Q: What does harmonic transition-state theory on r2SCAN+rVV10//rev-vdW-DF2 give for the Si3H8* → SiH3SiHSiH3* + H* step on a CoSi(100) slab with Co/Si termination and 3.2 Me-amd per nm² already adsorbed (1.56 nm² cell, Me-amd: N,N'-dimethylacetamidinate) (remark: the same calculation in rev-vdW-DF2 missed its lab check on clean surfaces' barriers; it may split as it lands; the layer has a lower arrangement that the search missed; the barrier may be far too high, as the path may not begin at the reactant's lowest pose; the slab's lower magnetic state isn't used)?
A: The 200 °C forward rate constant, log10(k/s⁻¹) is 3.5, the 300 °C forward rate constant, log10(k/s⁻¹) is 4.8 and the 400 °C forward rate constant, log10(k/s⁻¹) is 5.7.

Q: What does harmonic transition-state theory on rev-vdW-DF2 give for the reaction Ir(C2H4)2(acac)* → Ir(C2H4)(acac)* + C2H4* on Ir(111) precovered with 5.0 C2H5 per nm² (1.61 nm² cell, acac: acetylacetonate) (remark: this method missed its lab check on clean surfaces' barriers; DFT didn't follow the whole path; may be too fast, as any rise to the separated fragments isn't counted)?
A: The 200 °C forward rate constant, log10(k/s⁻¹) is -6.5, the 300 °C forward rate constant, log10(k/s⁻¹) is -3.0 and the 400 °C forward rate constant, log10(k/s⁻¹) is -0.4.

Q: What does harmonic transition-state theory on RPBE//rev-vdW-DF2 give for HCOOH* dissociation into HCO* and OH* on Mo(110) with 4.5 preadsorbed N(CH3)2 per nm² (1.12 nm² surface supercell) (remark: the layer rearranges into a higher form than its reference, and a lower one may exist; the reactant is unbound in this method, so this means little)?
A: The 200 °C forward rate constant, log10(k/s⁻¹) is 5.6, the 300 °C forward rate constant, log10(k/s⁻¹) is 6.9 and the 400 °C forward rate constant, log10(k/s⁻¹) is 7.7.

Task: estimate the harmonic transition-state theory on r2SCAN+rVV10//rev-vdW-DF2 result for SiCl2F2(ads) → SiCl2F(ads) + F(ads) on HfSi(210) (Si termination, b < c < a setting) (remark: the same calculation in rev-vdW-DF2 missed its lab check on barriers; DFT didn't follow the whole path).
Answer: 200 °C forward rate constant, log10(k/s⁻¹) 8.8, 300 °C forward rate constant, log10(k/s⁻¹) 9.3, 400 °C forward rate constant, log10(k/s⁻¹) 9.8, log10(k_rev/s⁻¹) at 300 °C, per site at unit coverages -4.2 and log10 of the reactive sticking coefficient at 300 °C -2.0